DFT results

| crystal | symmetry | method | atomic volume [Å³ per atom] |
|---|---|---|---|
| LiBa2Y2Os6Si6 | I4/mmm | r2SCAN meta-GGA | 21.1 |
| Ba2ScCl7 | P21 | r2SCAN meta-GGA | 28.9 |
| KCa11Sb6 | I4/mmm | r²SCAN+rVV10 | 32.1 |
| Ac5Rh2O12 | C2/m | r2SCAN meta-GGA | 16.6 |
| CaMg3ScO4N | R3m | r2SCAN meta-GGA | 10.7 |
| Zr2NbC3 | P63/mmc | r2SCAN meta-GGA | 12.4 |
| CaCu3Co4O12 | Im-3 | r2SCAN meta-GGA | 8.8 |
| TlSrHfSbO6 | F-43m | r2SCAN meta-GGA | 13.5 |